{"compound": "AgAu3Al4", "space_group": "No. 107", "method": "GGA-PBEsol", "near-Fermi-level density of states (DOS, window half-width ≈ 0.4 eV) [states/eV per atom]": 0.271, "highest Γ-point phonon frequency of the simulation cell [cm⁻¹]": 325.8}